DFT results

| formula | space group | system | method | computed band gap E_g [eV] |
|---|---|---|---|---|
| HfMoSn2S8 | C2/m, #12 | under 1 GPa | HSE06 hybrid DFT | 0.00 |